Computed values

Pb₃CdSe₄ (space group I4/mmm, #139), at 4 gigapascals
functional: SG4
volume: 25.2 Å³/atom

Mn₃FeCo₄ (space group I4/mmm, #139)
functional: MEAM (force field)
elastic Debye temperature: 403.3 K

GeSi6C (space group Amm2), +1.5% uniaxial strain along [001], other dimensions held
functional: MVS
density of states within about 0.2 eV of the Fermi level: 0.043 states/eV per atom

Tl₂PdF₃Br (space group Amm2, #38)
functional: AM05
mean electron mass: 0.93 m_e